crystal	case	theory	remark	result
tin in place of silicon close to where SiO$_{2}$ meets the polar surfaces of the 4H polytype of SiC	1.2 Å into the amorphous SiO2 from interface 2, the C face, (000-1), of 4H-SiC against SiO2, at a site bonded to 1 C + 3 O	DFT-HSE06	one site in one model; includes a wider rearrangement of the stack; its depth differs with its charge; this method missed its lab check	(-1/-2) charge transition level above the a-SiO$_{2}$ VBM 5.13 eV; E$_{CBM}$(a-SiO$_{2}$) − ε(-1/-2) 2.34 eV
N-on-O substitution near the SiO$_{2}$/polar Al$_{0.25}$Ga$_{0.75}$N interfaces	2.5 Å into amorphous SiO$_{2}$ from interface 2 (N face, (000$\bar{1}$), of Al$_{0.25}$Ga$_{0.75}$N), site bonded to 2 Si	DFT-HSE06	one site in one model; this method missed its lab check	(0/-1) charge transition level above the a-SiO$_{2}$ VBM 3.22 eV; E$_{CBM}$(a-SiO$_{2}$) − ε(0/-1) 4.25 eV